Task: estimate the r²SCAN+U result for V2GdO4 (Fddd, #70).
Answer: bulk modulus 174 GPa

Q: What does PBEsol give for BiTl2 (P-3m1, #164)?
A: The bulk modulus is 39 GPa.

Q: What does r2SCAN give for GaInHf2Sc2N2 (P3m1, #156)?
A: The bulk modulus is 135 GPa.

Q: What does r2SCAN give for MnTiH4 (P4/mmm, #123)?
A: The bulk modulus is 90 GPa.

Task: estimate the r²SCAN+rVV10 result for α-Ti4Bi2O11.
Answer: bulk modulus 129 GPa

Q: What does r2SCAN give for IrRhCa (Imma, #74)?
A: The bulk modulus is 159 GPa.

Task: estimate the r²SCAN+U result for MoLu2O6 (P2/c, #13).
Answer: bulk modulus 174 GPa

Task: estimate the r2SCAN result for Zr8N7 (C2/m, #12).
Answer: bulk modulus 237 GPa

Task: estimate the r²SCAN+rVV10 result for Hg2MoO4 (P2/c).
Answer: bulk modulus 67 GPa

Q: What does r2SCAN give for WTa (Pm-3m, #221)?
A: The bulk modulus is 257 GPa.

Task: estimate the r²SCAN+rVV10 result for BiIn2K2As (P4/nmm, #129).
Answer: bulk modulus 24 GPa

Task: estimate the r2SCAN result for VRu2Rh8Ir (P4/mmm).
Answer: bulk modulus 293 GPa